compound	space group	method	remark	mixing energy relative to AlCu and AlNi in the P6/mmm structure [meV/atom]
Al3CuNi2	Imma	DFT (LDA)	doubtful: it includes the strain energy of another functional's geometry	-10.71